compound & symmetry & case & theory & remark & energy ħω_pl of the lowest plasma resonance (highest-conductivity or mean polarisation) [eV] \\
\hline
tetragonal Li2MgIn2 & #127 & - & r2SCAN, for the best-conducting or the mean polarisation & - & 11.35 \\
tetragonal PbMo2O6 & #123 & - & r2SCAN, for the best-conducting or the mean polarisation & - & 1.93 \\
tetragonal KSrBiIBr & #129 & - & r2SCAN, for the best-conducting or the mean polarisation & - & 2.32 \\
tetragonal SrPd2As2 & #139 & - & r2SCAN, for the best-conducting or the mean polarisation & - & 3.53 \\
NiAs-type titanium arsenide & - & - & r2SCAN, for the best-conducting or the mean polarisation & - & 19.81 \\
cubic MgPtGa & #216 & wavelength: 633, thickness: 10 & PBEsol, for the best-conducting or the mean polarisation & - & 13.89 \\
Li5BaHg2 & R-3m & wavelength: 555, thickness: 10 & r2SCAN, for the best-conducting or the mean polarisation & above a zero of ε1 at 4.76 eV that is too damped to count & 7.25 \\
tetragonal BaW2P2 & #139 & - & r2SCAN, for the best-conducting or the mean polarisation & - & 18.12 \\
tetragonal Mg2AlSi3 & #123 & wavelength: 310, thickness: 10 & r2SCAN, for the best-conducting or the mean polarisation & - & 16.55 \\
LiMoO3 & R3c & - & r2SCAN, for the best-conducting or the mean polarisation & - & 2.23 \\
tetragonal Na8Ni3Ga4 & #129 & - & r2SCAN+rVV10, for the best-conducting or the mean polarisation & above a zero of ε1 at 4.20 eV that is too damped to count & 10.28 \\
D023 MgAg3 & I4/mmm & - & r2SCAN, for the best-conducting or the mean polarisation & - & 7.38 \\
tetragonal CaBiI & #139 & - & r2SCAN, for the best-conducting or the mean polarisation & above a zero of ε1 at 2.42 eV that is too damped to count & 15.08 \\
AlB2-type scandium diboride & #191 & - & r2SCAN, for the best-conducting or the mean polarisation & - & 1.39 \\
monoclinic RaAc2Te3S3 & #11 & - & r2SCAN+rVV10, for the best-conducting or the mean polarisation & - & 2.67 \\
tetragonal Ca3Cd2 & #127 & - & r2SCAN, for the best-conducting or the mean polarisation & - & 8.65 \\
tetragonal Mg2Pt2B & #127 & wavelength: 633, thickness: 10 & PBEsol, for the best-conducting or the mean polarisation & - & 12.83 \\
tetragonal CaSn & #123 & - & r2SCAN, for the best-conducting or the mean polarisation & - & 12.38 \\
cubic HfRh2Cd & #225 & wavelength: 633, thickness: 10 & PBEsol, for the best-conducting or the mean polarisation & above a zero of ε1 at 0.53 eV that is too damped to count & 13.85 \\
orthorhombic SrCaInN & #63 & - & r2SCAN+rVV10, for the best-conducting or the mean polarisation & above a zero of ε1 at 0.31 eV that is too damped to count & 10.85 \\
orthorhombic HgI3 & #59 & - & r2SCAN+D4, for the best-conducting or the mean polarisation & - & 1.79 \\
cubic ScIr3C & #221 & - & r2SCAN, for the best-conducting or the mean polarisation & - & 14.20 \\
tetragonal Sr2Bi2IBr & #129 & - & r2SCAN, for the best-conducting or the mean polarisation & - & 2.71 \\
BaCuGe & P63/mmc & - & r2SCAN, for the best-conducting or the mean polarisation & above a zero of ε1 at 0.89 eV that is too damped to count & 2.78 \\
tetragonal SrCd2In & #140 & wavelength: 532, thickness: 10 & r2SCAN, for the best-conducting or the mean polarisation & - & 8.76 \\
cubic MgCuAl & #216 & wavelength: 250, thickness: 10 & PBEsol, for the best-conducting or the mean polarisation & - & 2.27 \\
orthorhombic Zr3CTe & #63 & wavelength: 633, thickness: 10 & PBEsol, for the best-conducting or the mean polarisation & - & 17.82 \\
Li2Cd2Zn & R-3m & - & r2SCAN, for the best-conducting or the mean polarisation & - & 9.38 \\
orthorhombic LiSrPt & #62 & - & r2SCAN, for the best-conducting or the mean polarisation & above a zero of ε1 at 1.55 eV that is too damped to count & 8.17 \\
PdSeS & P213 & wavelength: 633, thickness: 10 & r2SCAN, for the best-conducting or the mean polarisation & - & 1.71 \\
hexagonal Li5Hg3 & #193 & - & r2SCAN, for the best-conducting or the mean polarisation & - & 7.02 \\
orthorhombic ThBi2Te & #63 & - & r2SCAN, for the best-conducting or the mean polarisation & - & 15.80 \\